crystal	method	remark	result
bond scission of adsorbed CH3C(CH2)CH2 that gives CH3C(CH)CH2* and H* on molybdenum (321)	harmonic transition-state theory on r2SCAN+rVV10//rev-vdW-DF2	the same calculation in rev-vdW-DF2 missed its lab check on barriers	log10 of the forward rate constant in s⁻¹ (200 °C) 4.9; log10 of the forward rate constant in s⁻¹ (300 °C) 6.3; log10 of the forward rate constant in s⁻¹ (400 °C) 7.3; log10 of the backward rate constant in s⁻¹ (300 °C, per site at unit coverages) 2.4
bond scission of adsorbed HCHO that gives CH2* and O* on ruthenium (10-11)	harmonic transition-state theory on r2SCAN+rVV10//rev-vdW-DF2	the same calculation in rev-vdW-DF2 missed its lab check on barriers	log10 of the forward rate constant in s⁻¹ (200 °C) 6.2; log10 of the forward rate constant in s⁻¹ (300 °C) 7.4; log10 of the forward rate constant in s⁻¹ (400 °C) 8.3; log10 of the backward rate constant in s⁻¹ (300 °C, per site at unit coverages) -1.9; log10 of the reaction probability per collision from the gas (300 °C) 0.0